Calculated properties

Compound & Symmetry & System & Method & net spin magnetisation per cell [μB] & Largest on-site spin moment [μB] \\
\hline
SeO2 & Pmc21 & Al substituting for Se (site 2 of 2), 1 in 8 & rVV10 & 1 & 0.635 \\